First-principles data

compound, symmetry, functional, remark, result
Al₃GaSe₂S₂, "Pm, monoclinic", SCAN+rVV10, -, average electron effective mass 0.45 m_0
Sn₂Si₃C₄Ge, "I4̄m2, tetragonal", DFT (r2SCAN), without LO-TO splitting, highest-frequency Γ mode without LO–TO splitting 725 cm-1